At the PBE level, Ge1 Hf1 N4 Si1 [P2_1/m] (remark: doubtful: it includes the strain energy of another functional's geometry) shows an enthalpy of mixing ΔH_mix from the P21/m end members GeSi2N4 and GeHf2N4 of 55.53 meV per atom.
At the LAK level, Ge2Hf3SiN8 [Pm] (remark: doubtful: it includes the strain energy of another functional's geometry) shows an enthalpy of mixing ΔH_mix from the P21/m end members GeSi2N4 and GeHf2N4 of 75.6 meV per atom.